## Ga5In2P7 in #160, +1.5% biaxial strain parallel to (0001)
GFN1-xTB (tight binding) results
atomic volume: 24 Å3/atom

## Ga4Se3Te3 in #5
PET-OMAD-S (machine-learned potential) results
atomic volume: 28 Å3/atom